DFT results

formula; theory; length of the breaking Sc-N bond in the transition state [angstrom]; abs(ν_imag) at the TS, rigid slab [cm⁻¹]; net Bader charge on the adsorbate in the activated complex [e]; ZPE correction to the forward barrier [eV]
reaction Sc(N(CH3)2)3* → Sc(N(CH3)2)2* + N(CH3)2* on Al/Sc-terminated Al3Sc(111); rev-vdW-DF2; 3.93; 49; -0.50; -0.04